- tetragonal Ba3AsClBr2 in #123: GGA-PBEsol ΔE_f -1.99 eV/atom
- In6AlP5Sb2 in R3m: GGA-PBEsol ΔE_f -0.13 eV/atom
- LaNiCoSn2 in P4/nmm: r²SCAN ΔE_f -0.47 eV/atom
- rhombohedral ordered CoAsTe0.75Se0.25 in #146: HSE ΔE_f -0.29 eV/atom
- tetragonal Ti2RuNiAs2 in #122: MACE-MPA-0 (machine-learned potential) ΔE_f -0.62 eV/atom
- trigonal RuCo6Ag3 in #156: HSE (remark: doubtful: it includes the strain energy of another functional's geometry) ΔE_f 0.12 eV/atom
- MgIrLi2 in I4/mmm: r²SCAN ΔE_f -0.13 eV/atom
- hexagonal La2PtBi2 in #194: BLYP (remark: doubtful: it includes the strain energy of another functional's geometry) ΔE_f -0.93 eV/atom